Calculated properties

1. CsCrP2S7 (C2), Cl substituting for S (site 1 of 4), 1 in 28: SOGGA (remark: doubtful: it includes the strain energy of another functional's geometry) energy of substitution 0.46 eV